Simulation summary

crystal  theory  remark  electronic reaction energy [eV]  reaction free energy with each gas at 1 bar (200 °C) [eV]  reaction free energy with each gas at 1 bar (300 °C) [eV]  reaction free energy with each gas at 1 bar (400 °C) [eV]
reaction Mo(N(CH3)2)4(g) + 4 H2O2(g) → Mo(s) + 8 CO(g) + 16 H2(g) + 2 N2(g)  RPBE//rev-vdW-DF2  this method missed its lab check, putting depositions too far uphill  0.07  -16.89  -19.66  -22.45